Li$_{4}$RhF$_{7}$ in #216; r²SCAN; field gradient Vzz (Li) 0.046 ×10²¹ V/m²; field gradient's asymmetry (Li) 0.00; quadrupole coupling size (Li) 0.045 MHz; highest NQR line (Li) 0.022 MHz; field gradient Vzz (Rh) 0.00 ×10²¹ V/m²
RbNa2CeCl6 in R3, no. 146; r²SCAN+U; field gradient Vzz (Rb) 2.44 ×10²¹ V/m²; field gradient's asymmetry (Rb) 0.00; quadrupole coupling size (Rb) 7.89 MHz; highest NQR line (Rb) 3.95 MHz
Cs2K3NaBr6 in C2/m; r²SCAN+rVV10; field gradient Vzz (Cs) 1.06 ×10²¹ V/m²; field gradient's asymmetry (Cs) 0.71; quadrupole coupling size (Cs) 0.088 MHz; highest NQR line (Cs) 0.018 MHz; field gradient Vzz (Na) -0.40 ×10²¹ V/m²; field gradient's asymmetry (Na) 0.45
Y$_{3}$Cu$_{2}$In$_{3}$ in #189; r²SCAN; field gradient Vzz (Y) -3.86 ×10²¹ V/m²; field gradient's asymmetry (Y) 0.90; field gradient Vzz (Cu) 1.44 ×10²¹ V/m²; field gradient's asymmetry (Cu) 0.00; quadrupole coupling size (Cu) 7.64 MHz; highest NQR line (Cu) 3.82 MHz
SrLa$_{2}$C in #164; r²SCAN; field gradient Vzz (Sr) -7.53 ×10²¹ V/m²; field gradient's asymmetry (Sr) 0.00; quadrupole coupling size (Sr) 55.6 MHz; highest NQR line (Sr) 9.26 MHz; field gradient Vzz (La) -5.19 ×10²¹ V/m²; field gradient's asymmetry (La) 0.00
Sc$_{5}$Zn$_{4}$Ga in #123; r²SCAN; field gradient Vzz (Ga) -2.89 ×10²¹ V/m²; field gradient's asymmetry (Ga) 0.00; quadrupole coupling size (Ga) 12.0 MHz; highest NQR line (Ga) 5.99 MHz
Rb$_{2}$KCeF$_{6}$ in #14; r²SCAN+U; field gradient Vzz (Rb) -2.96 ×10²¹ V/m²; field gradient's asymmetry (Rb) 0.79; quadrupole coupling size (Rb) 9.56 MHz; highest NQR line (Rb) 5.26 MHz; field gradient Vzz (K) -0.79 ×10²¹ V/m²; field gradient's asymmetry (K) 0.23
K$_{2}$Ac$_{2}$NpS$_{6}$ in #12; r²SCAN+rVV10; field gradient Vzz (K) -1.08 ×10²¹ V/m²; field gradient's asymmetry (K) 0.13; quadrupole coupling size (K) 1.58 MHz; highest NQR line (K) 0.790 MHz; field gradient Vzz (Ac) 20.3 ×10²¹ V/m²; field gradient's asymmetry (Ac) 0.10
C$_{15}$H$_{13}$ClN$_{2}$O$_{3}$ in #2; r²SCAN+rVV10; field gradient Vzz (Cl) 35.4 ×10²¹ V/m²; field gradient's asymmetry (Cl) 0.13; quadrupole coupling size (Cl) 70.0 MHz; highest NQR line (Cl) 35.1 MHz
YNi5Sb3 in Cmcm; r²SCAN; field gradient Vzz (Y) 2.97 ×10²¹ V/m²; field gradient's asymmetry (Y) 0.86
MnPd$_{5}$Au$_{2}$ in #139; r²SCAN; field gradient Vzz (Mn) -0.30 ×10²¹ V/m²; field gradient's asymmetry (Mn) 0.56; quadrupole coupling size (Mn) 2.37 MHz; highest NQR line (Mn) 0.675 MHz
LaNi$_{2}$Sb$_{2}$ in #12; r²SCAN; field gradient Vzz (La) -5.07 ×10²¹ V/m²; field gradient's asymmetry (La) 0.17; quadrupole coupling size (La) 25.2 MHz; highest NQR line (La) 5.39 MHz; field gradient Vzz (Ni) 1.56 ×10²¹ V/m²; field gradient's asymmetry (Ni) 0.82
Sc$_{4}$CuAl$_{12}$ in #229; r²SCAN; field gradient Vzz (Sc) 2.38 ×10²¹ V/m²; field gradient's asymmetry (Sc) 0.00; quadrupole coupling size (Sc) 12.7 MHz; highest NQR line (Sc) 2.71 MHz; field gradient Vzz (Cu) 0.00 ×10²¹ V/m²
TlLa(CO$_{3}$)$_{2}$ in #15; r²SCAN; field gradient Vzz (Tl) -5.05 ×10²¹ V/m²; field gradient's asymmetry (Tl) 0.43; field gradient Vzz (La) -5.43 ×10²¹ V/m²; field gradient's asymmetry (La) 0.98; quadrupole coupling size (La) 27.0 MHz; highest NQR line (La) 5.20 MHz
Cs2Cu(CO3)2 in Fdd2; r²SCAN+U; field gradient Vzz (Cs) 5.06 ×10²¹ V/m²; field gradient's asymmetry (Cs) 0.43; quadrupole coupling size (Cs) 0.419 MHz; highest NQR line (Cs) 0.088 MHz; field gradient Vzz (Cu) -10.5 ×10²¹ V/m²; field gradient's asymmetry (Cu) 0.20
Mg2TiPd3 in Cmmm; r²SCAN; field gradient Vzz (Ti) 0.33 ×10²¹ V/m²; field gradient's asymmetry (Ti) 0.20; quadrupole coupling size (Ti) 1.98 MHz; highest NQR line (Ti) 0.422 MHz